Calculated properties

1. InCu3O2 (P2), (100) surface, 13.6 Å film: PBEsol vacuum work function 4.1 eV